Hf4InGaN2 (hafnium indium gallium nitride) (P-6m2); r²SCAN+SOC; average DOS within approximately ±0.2 eV of the Fermi level: 0.286 states/eV per atom
Ba-Pt-Al compound BaPt4Al4 (I4/m), (001) face, 9.2 Å film; BEEF-vdW (remark: doubtful); average DOS within approximately ±0.2 eV of the Fermi level: 0.536 states/eV per atom